Calculated properties

[HSE06] TaPt2, (001) slab, thickness ≈ 10 Å, Ni substituted for the outermost Pt: E_vac − EF = 4.53 eV
[PBEsol] Sm2Ti2O5S2 (No. 139), (101) face, 3.7 Å thick layer: E_vac − EF = 5.06 eV
[HSE06] Nb3Ru4Al (P4/mmm), (110) surface, 4.3 Å film: E_vac − EF = 4.52 eV
[WC] Ca2Pd6Ge3 (No. 189), (10-10) face, 12.6 Å thick layer: E_vac − EF = 3.38 eV
[r²SCAN] La2Sb (No. 129), (101) face, 8.2 Å thick layer: E_vac − EF = 2.34 eV
[BEEF-vdW] Pd8Al2Sb (No. 12), (100) face, 6.6 Å thick layer: E_vac − EF = 4.74 eV
[HSE06] Ti3WIr2 (No. 123), (101) face, 8.8 Å thick layer: E_vac − EF = 4.03 eV
[PBEsol] ErIr2Si2 (No. 139), (100) face, 4.0 Å thick layer: E_vac − EF = 4.47 eV
[SOGGA] Sc4Ru2ZnGa (No. 166), (11-20) face, 11.4 Å thick layer: E_vac − EF = 3.75 eV
[HSE06] Ti5Rh4Pt (P4/mmm), (110) surface, 6.1 Å film: E_vac − EF = 4.37 eV
[r²SCAN] BeSe, arsenic dopant on a selenium site in a sheet, 12.5% As substitution (remark: doubtful): E_vac − EF = 5.72 eV
[LDA] Al (No. 213), (001) face, 5.2 Å thick layer: E_vac − EF = 4.39 eV [expt.: Al (fcc, Fm-3m): work function 4.41 eV ((001) face)]
[r2SCAN+D3(BJ)-ATM] Sc2CuGa3 (P3m1), (11-20) surface, 10.5 Å film: E_vac − EF = 4.27 eV
[r2SCAN+D3(BJ)] Ti2ZnGe3 (Amm2), (010) surface, 9.1 Å film: E_vac − EF = 4.64 eV
[HISS] HfAuN, (010) slab, approximately 10 Å thick, indexed in the ordered unit cell, with Cu on the outermost Au sites: E_vac − EF = 3.27 eV
[HSE06] MgCu2Zn4 (No. 166), (0001) face, 12.4 Å thick layer: E_vac − EF = 3.83 eV
[r²SCAN] Co3Pt2NiSi3 (P3m1), (11-20) surface, 5.7 Å film (remark: doubtful): E_vac − EF = 4.76 eV
[HISS] Ni3Sb (No. 139), (100) face, 9.2 Å thick layer: E_vac − EF = 4.70 eV
[SOGGA] Ti3Cu (No. 123), (110) face, 4.0 Å thick layer: E_vac − EF = 4.03 eV
[r2SCAN+SOC] Nb4VGa3 (No. 140), (101) face, 6.7 Å thick layer: E_vac − EF = 3.85 eV
[PBEsol] PdNiP (No. 129), (100) face, 7.1 Å thick layer: E_vac − EF = 5.11 eV
[HSE12] HfCuZn (P-62m), (10-10) surface, 5.8 Å film: E_vac − EF = 3.77 eV
[vdW-DF3-opt2] SrNiAgGe (No. 129), (100) face, 5.9 Å thick layer: E_vac − EF = 3.07 eV
[r²SCAN] Zr6In2N (No. 225), (111) face, 10.3 Å thick layer: E_vac − EF = 4.09 eV
[LDA] Y4CoPd (No. 15), (001) face, 5.1 Å thick layer: E_vac − EF = 2.33 eV
[N12] PtAg2Cu4 (No. 160), (11-20) face, 5.4 Å thick layer: E_vac − EF = 4.15 eV
[r2SCAN+D3(BJ)-ATM] V5Si (No. 65), (010) face, 12.2 Å thick layer: E_vac − EF = 5.05 eV
[HSE06] Zr3C2O (C2/m), (010) surface, 14.7 Å film: E_vac − EF = 2.49 eV
[HSE06] Ca4La (No. 166), (11-20) face, 7.6 Å thick layer: E_vac − EF = 2.81 eV
[PBEsol] SrPd2Al (P63/mmc), (10-10) surface, 7.5 Å film: E_vac − EF = 3.29 eV
[LDA] Au2Cu3, (001) slab, ~15 Å thick: E_vac − EF = 5.09 eV
[SCAN+rVV10] ZrIr6Al5 (No. 65), (010) face, 12.5 Å thick layer: E_vac − EF = 5.25 eV